Simulation summary

Compound  Case  Theory  Remark  Segregation energy from a substitutional site in bulk Mo (negative if bound) (most stable site) [eV]
Mo(Bi) Σ3 (111)/[11̄0] symmetric tilt grain boundary, bcc Mo host with Bi at the boundary  solute coverage of one atom per 0.69 nm²  RPBE  the same calculation in r2SCAN missed its lab check  -1.64